crystal & case & theory & remark & core-level Cu 2p3/2 binding energy (from the Fermi level, calibrated to one measured line) [eV] & core-level Cu 2p3/2 binding-energy shift (relative to the substrate's own line) [eV] \\
\hline
Cu(111) (clean surface) & surface Cu atom (bonded to 9 Cu, and to Ga of the adsorbate; level with the adsorbate-free surface's top heavy atom; one of 3 alike) beside reacted GaCl3 (split into ClGa (on Cu) and 2 × Cl (on Cu)), θ = 1.14 nm⁻² & RPBE ΔSCF on r²SCAN+rVV10 geometries & its lab check passed, but had no case like this; other products may be lower & 932.97 & 0.16 \\